Simulation summary

* gas-phase dissociative ionization e⁻ + Et2S → CH3CHSCH2CH3 + H⁺ + 2 e⁻, parent molecule: diethyl sulfide: B2GP-PLYP-D3(BJ)//ωB97X-D3(BJ) (remark: not checked against measurements) thermochemical threshold at 0 K 17.39 eV
* gas-phase dissociative ionization e⁻ + HfH(vinyl)3 → Hf(vinyl)3 + H⁺ + 2 e⁻: CCSD(T)//ωB97X-D3(BJ) (remark: not checked against measurements) thermochemical threshold at 0 K 16.94 eV
* gas-phase dissociative electron attachment e⁻ + Hf(NMe2)(OH)2 → Hf(OH)2⁻ + NMe2: B2GP-PLYP-D3(BJ)//ωB97X-D3(BJ) (remark: not checked against measurements) thermochemical threshold at 0 K 3.69 eV
* the gas-phase dissociative ionization e⁻ + SeF5 → SeF4⁺ + F + 2 e⁻: r2SCAN-D4//ωB97X-D3(BJ) (remark: not checked against measurements) thermochemical threshold at 0 K 13.69 eV
* gas-phase dissociative ionization e⁻ + BMe(OMe) → BMe + OCH3⁺ (rearranged) + 2 e⁻: CCSD(T)//ωB97X-D3(BJ) (remark: not checked against measurements) thermochemical threshold at 0 K 11.74 eV
* gas-phase dissociative electron attachment e⁻ + W(NtBu)2 → W(NtBu) + NtBu⁻: ωB97M-V//ωB97X-D3(BJ) (remark: not checked against measurements; spin-contaminated) thermochemical threshold at 0 K 4.92 eV
* electron-impact ion-pair formation from gas-phase AsHF2 giving AsF2⁺ and H⁻: B2GP-PLYP-D3(BJ)//ωB97X-D3(BJ) (remark: not checked against measurements) thermochemical threshold at 0 K 11.31 eV
* gas-phase reaction e + CF3CH2OCF2CHF2 → CHF2CF2O + CF3CH2⁺ + 2e with rearrangement of the cation, parent molecule: 1,1,2,2-tetrafluoroethyl 2,2,2-trifluoroethyl ether: B2GP-PLYP-D3(BJ)//ωB97X-D3(BJ) (remark: this method's mean absolute error is over its lab check's limit) thermochemical threshold at 0 K 12.87 eV